First-principles data

reaction MoH2(EtCp)2(g) + 7 N2H4(g) → Mo(s) + 14 HCN(g) + 17 H2(g) | CCSD(T) with measured sublimation enthalpies | reaction enthalpy ΔH at T = 298 K: 10.37 eV
gas-phase dissociative electron attachment e⁻ + GaMe(OH2) → Ga(OH2)⁻ (as loosely held pieces) + CH3 | CCSD(T)//ωB97X-D3(BJ) (remark: not checked against measurements) | thermochemical threshold at 0 K: 2.24 eV
Si, complex of C at a substitutional site and the H interstitial, most stable geometry for each charge state | DFT-r2SCAN | minimum principal component of the elastic dipole tensor for q = 0 (positive = expansive): -11.5 eV | middle principal value of the elastic dipole tensor P<sub>ij</sub> at q = 0 (positive = expands the crystal): -11.5 eV | maximum eigenvalue of the elastic dipole tensor P<sub>ij</sub> for q = 0 (positive = expansive): 4.1 eV
one Ta atom on free-standing pristine monolayer 1H-WSe2 | RPBE on r2SCAN+rVV10 geometries (remark: the same calculation in r2SCAN+rVV10 missed its lab check; the highest hop lies on one face, not in the crossing) | energy at the top of the pass-through barrier, relative to the atom far from the sheet: -0.83 eV